Computed values

adsorbate-free Mo (110) facet, surface Mo atom (bonded to 10 Mo, and to 2 C and W of the adsorbate; level with the adsorbate-free surface's top heavy atom) beside the adsorbed product of the step W(CO)5* → W(CO)4* + CO* (earlier: W(CO)6 dissociates at its bond to CO), adsorption density 0.89 nm⁻² by PBEsol ΔSCF on r2SCAN+rVV10 geometries (remark: its lab check passed, but had no case like this; the product may have lower forms) -> Mo 3d5/2 core-level binding energy relative to E_F (calibrated against one experimental peak) 227.68 eV, Mo 3d5/2 chemical shift referenced to the substrate's own Mo 3d5/2 line -0.22 eV